DFT results

GGA-PBE run on MoTaW (space group I4mm) finished: density of states within about 0.2 eV of the Fermi level = 0.383 states/eV per atom, mean Fermi velocity = 8.115 10⁵ m/s